First-principles data

With r²SCAN, we obtain for Zn2HgMgS4 (I-42m) (temperature: 100, grain: 20) an average lattice thermal conductivity κL at 100 K without isotope scattering (Boltzmann transport equation, r2SCAN) of 17.28 W m-1 K-1, a four-phonon scattering fraction for heat-carrying modes at 100 K from the Boltzmann transport equation with r2SCAN of 13.1 % and a phonon mean-free-path at a normalised accumulated thermal conductivity of 0.5 at 100 K (Peierls–Boltzmann equation, r²SCAN) of 844.3 nm.